DFT results

TiSe₂ (No. 227) was studied in CHGNet 0.3.0 (machine-learned potential) (remark: without LO-TO splitting), where its highest zone-center phonon frequency equals 200 cm-1.
Within r²SCAN, CsKScBiSe₄ (No. 10) is found to have a mean electron effective mass of 0.41 m_e.